Calculated properties

Within the RPA on formation and cohesion (on r2SCAN's orbitals), TiRuAs (Ima2) (remark: from hcp Ti and grey As) is found to have an energy of formation from the elements within the RPA of -0.76 eV atom⁻¹.

Rb2Cu9CdV6O26 (Pm) was studied in r2SCAN+U (remark: not an altermagnet), where its degree of spin polarisation of a current flowing in the best direction equals 0.00 %, its largest altermagnetic band splitting equals 0.00 eV and its average altermagnetic (AM) splitting of opposite-spin bands equals 0.000 eV.

Sr3Ni2Cu4P6 (Immm) was studied in r2SCAN+DMFT at 600 K with a fixed double counting, paramagnetic, where its band gap of the paramagnetic state from DMFT equals 0.0 eV, its ratio of the DMFT effective mass to the band mass equals 1.12, its DMFT Sommerfeld coefficient Cel/T per formula unit equals 13.9 mJ/(mol K²), its maximum instantaneous local moment along a single axis (DMFT) equals 0.97 μB and its largest long-lived local moment along one axis in paramagnetic DMFT equals 0.07 μB.

Within r²SCAN, FeCoBe2 (P4/mmm) is found to have a V/N of 9.0 Å^3/atom.

When Rb2Ge2S5 (monoclinic) is measured, the density is 3.11 g/cm³ (calculated from lattice parameters, X-ray). Within r2SCAN+rVV10, Rb2Ge2S5 (C2/c) is found to have a crystal density of 3.09 g/cc, an E_hull (compound itself excluded from the hull) of -39 meV/atom and a cohesive energy per atom of 3.72 eV atom⁻¹.

Within G0W0 with spin-orbit coupling, PbGa2O4 (Ama2) is found to have a calculated electronic band gap of 5.40 eV.

Within r²SCAN, TlAsO2 (Cc) is found to have a V/N of 19.5 Å^3/atom.

SbB3O6 (C2) was studied in r2SCAN+rVV10, where its shear modulus μ equals 44 GPa and its Young's modulus of elasticity equals 108 GPa.

Within r²SCAN, Ruddlesden–Popper Ba3Sn2O7 is found to have a bulk modulus B0 of 125 GPa.

Within r²SCAN, Mn3Ni (P63/mmc) is found to have a crystal density of 7.16 g/cc, an E_hull (compound itself excluded from the hull) of 22 meV/atom, a cohesive energy per atom of 3.71 eV atom⁻¹ and an electronic density of states at the Fermi level N(EF) of 0.43 per eV per atom.

Cd2WMoO8 (I-4) was studied in AFQMC on the volume (with the RPA's size correction), where its AFQMC bulk modulus equals 120 GPa, its AFQMC atomic volume equals 12.35 Å^3/atom and its ΔV/V (AFQMC − DFT) equals -0.8 %.

Li2ZnSiTe4 (I-42m) was studied in r2SCAN+rVV10, where its magnetic moment per atom equals 0.00 μ_B/atom.

MnCoSb (P63/mmc) (no spin) was studied in r²SCAN, where its crystal density equals 9.76 g/cc, its cohesive energy per atom equals 2.95 eV atom⁻¹ and its electronic density of states at the Fermi level N(EF) equals 2.087 per eV per atom.

Al2CS (R-3m) was studied in r²SCAN, where its crystal density equals 2.56 g/cc, its E_hull (compound itself excluded from the hull) equals -31 meV/atom and its cohesive energy per atom equals 5.16 eV atom⁻¹.

K2Ag4S3 (C2/m) was studied in HSE, where its elastic modulus E at the HSE06 level equals 36 GPa, its shear modulus μ equals 14 GPa, its elastic bulk modulus equals 34 GPa, its smallest directional shear modulus equals 8.7 GPa and its relative contribution of the least compressible direction to the bulk compressibility equals 23.5 %.

Th4CSe3 (Cmmm) was studied in r²SCAN, where its formation energy per atom equals -1.45 eV atom⁻¹.

Within r²SCAN, TiWP2 (P-3m1) is found to have a shear modulus μ of 129 GPa and a Young's modulus of elasticity of 315 GPa.

Li2BaTe2 (P-3m1) was studied in HSE, where its calculated Eg^dir equals 3.35 eV.

Within r²SCAN, AgCr5S8 (Cm) (remark: the magnetic order is undecided) is found to have a maximum atomic magnetic moment μ_max of 2.79 μB and a volume magnetization μ0M of 0.66 T.

Measurements on Fe (Im-3m) find a band gap of 0 eV (a metal, no gap). ferrite (iron) was studied in r2SCAN+DMFT at 600 K with a fixed double counting, paramagnetic, where its band gap of the paramagnetic state from DMFT equals 0.0 eV.

NaHgPO4 (Cmcm) was studied in r2SCAN, at 300 K with vibrations, where its V(300 K) from r2SCAN with phonon contributions equals 12.95 Å^3/atom.

Within r²SCAN, Ca2InOsO6 (P21/c) is found to have a calculated electronic band gap of 1.17 eV.

CuC2H3PO3·H2O (P21/c) was studied in r2SCAN+U+rVV10 (remark: the magnetic order is undecided), where its maximum atomic magnetic moment μ_max equals 0.71 μB, its volume magnetization μ0M equals 0.00 T and its lowest energy among non-FM spin configurations, referenced to FM equals 0.0 meV per magnetic atom.

P4Se5 (Pna21) was studied in G₀W₀@r2SCAN (with r2SCAN's spin-orbit coupling added), where its calculated G0W0+SOC direct band gap equals 3.14 eV and its calculated offset of the smallest direct gap above the band gap in G0W0 with SOC equals 0.06 eV.